Q: What does DFT-PBEsol give for the Ca$_{2}$PdH$_{4}$(100) surface (I4/mmm) (8.8 Å film)?
A: The work function is 3.55 eV.

Task: estimate the DFT-PBEsol result for the Bi$_{3}$SeS$_{3}$(010) surface (P2$_{1}$/m) (3.8 Å film).
Answer: work function 4.55 eV

Q: What does mBEEF give for the Sr$_{4}$Te$_{3}$(10$\bar{1}$1) surface (R$\bar{3}$m) (11.9 Å film)?
A: The work function is 3.11 eV.

Task: estimate the HSE06+D3(BJ) result for an isolated sheet of TaMnTe$_{2}$ (P2$_{1}$/c) (1 layer) (remark: doubtful).
Answer: work function 4.29 eV

Task: estimate the DFT-PBEsol result for the IrCo$_{4}$(100) surface (I4/m) (8.4 Å film).
Answer: work function 4.73 eV

Task: estimate the hybrid DFT (HSE06) result for the YAgAl$_{4}$Ge$_{2}$(11$\bar{2}$0) surface (R$\bar{3}$m) (8.4 Å film).
Answer: work function 4.19 eV

Q: What does DFT (r2SCAN) give for the (100) surface of MgRu2Sn2 (P4/mbm) (3.7 Å film)?
A: The work function is 4.44 eV.

Task: estimate the WC result for the Fe$_{4}$Co$_{3}$PtNi$_{2}$(110) surface (P4mm) (8.0 Å film).
Answer: work function 4.85 eV